Computed values

* Al4Sb3As (space group P-43m), Au on Al's site, an ordered alloy: hybrid DFT (HSE06) emission width at 300 K (hole capture at charge -2) 0.19 eV
* SiBr₃CH₃* dissociating to SiBr₃* + CH₃* on Mo/Si-terminated tetragonal MoSi₂ (110): harmonic transition-state theory on rev-vdW-DF2 (remark: this method missed its lab check on barriers) log10 of the forward rate constant in s⁻¹ (200 °C) -3.9, log10 of the forward rate constant in s⁻¹ (300 °C) -0.9, log10 of the forward rate constant in s⁻¹ (400 °C) 1.2, log10 of the backward rate constant in s⁻¹ (300 °C, per site at unit coverages) 2.8, log10 of the reaction probability per collision from the gas (300 °C) 0.0
* the reaction AlH3(N(CH3)3)* → AlH2(N(CH3)3)* + H* on Al/Rh-terminated RhAl(110) precovered with 3.0 PF3 per nm², 1.01 nm² cell: rev-vdW-DF2 Al-H distance in the transition state (breaking bond) 2.49 Å, magnitude of the transition state's imaginary frequency (rigid slab) 306 cm-1, net Bader charge on the adsorbate in the transition state 0.60 e, zero-point correction to the forward barrier -0.05 eV
* O_i in a-In-Ga-Zn-O (In:Ga:Zn = 4:2:3), at a site where it rests at charge 0 as a peroxide ion, with O bonded to In at 2.14 Å, In at 2.25 Å, In at 2.34 Å, and O bonded to In at 2.15 Å: HSE06 (relaxed in HSE06) (remark: a learned potential made the glass; not checked against measurements, and a related check on crystals missed; the RPA puts such levels lower in energy; one site in one model; includes a lasting rearrangement of the glass) transition level below conduction band (0/-2) 0.67 eV
* In-Ga-Zn oxide (amorphous, 3:1:1 metal atomic ratio), O atom (bonded to 3 In; 2.07 Å from the defect) at interstitial H (charge -1; as a hydroxyl; nearest metals In at 2.6 Å, Zn at 2.8 Å, In at 2.8 Å, In at 2.9 Å and In at 3.0 Å): LAK on r²SCAN geometries (remark: such values missed their lab check; a learned potential made the glass; it may ionize in a larger cell; metals trap two of the electrons, and in HSE06 such forms are almost never as stable as charge +1; includes a lasting rearrangement of the glass) quadrupole coupling C_Q of ¹⁷O 3.06 MHz
* amorphous In-Ga-Zn oxide (In:Ga:Zn = 2:1:3), O atom (bonded to 2 In and 2 Zn; 3.63 Å from the defect) at interstitial H (charge +1; as a hydroxyl; nearest metals Zn at 2.5 Å, Zn at 2.5 Å, Zn at 2.6 Å, In at 2.7 Å and In at 3.2 Å): DFT (r2SCAN) (remark: such values missed their lab check; a learned potential made the glass; includes a lasting rearrangement of the glass) quadrupole coupling C_Q of ¹⁷O -3.15 MHz, field-gradient asymmetry η 0.88
* shorted capacitor of wurtzite Al0.67Sc0.33N (0001) on Pt(111) and under Nb-ended NbN(111), 8 cation planes thick, ordered alloy with zigzag chains of the rarer cation, fcc Pt and rock-salt NbN strained to fit the film, abrupt single-domain model: r²SCAN+rVV10 (remark: not checked against measurements; the top electrode is strained by up to 5.0%; a band edge is near the Fermi level in r2SCAN+rVV10, so carriers may spill into the film) difference between the polarities in the two interfaces' mean electron barrier (polarized up minus down) -0.82 eV
* m-hafnium oxide, Ba_Hf–V_O pair, charge -3, spin 1/2, on the O site with 3 Hf at a mean 2.08 Å, about C1 symmetry, nucleus: O with 4 Hf at 2.13 to 2.23 Å, 5.32 Å from the atom with the most spin: hybrid DFT (HSE06) net p spin on the atom (in its PAW sphere) 0.003 electrons